Simulation summary

Formula, Space group, System, Functional, Theoretical electronic band gap [eV], experiment
Mg₂HgGe, Fm3̄m, -, HSE06, 0.00, -
LiInSe2, P-4m2, on the lattice of LiGaSe2, r2SCAN, 2.05, unstrained LiInSe2 (Pna21): band gap = 2.86 eV
Pb₄SSeTe₂, R3m, 3 GPa, HSE06, 0.79, -
Na₂LiRhH₆, P3̄m1, "under biaxial strain of +1.6% in the (0001) plane, other dimensions fixed", HSE06, 4.07, -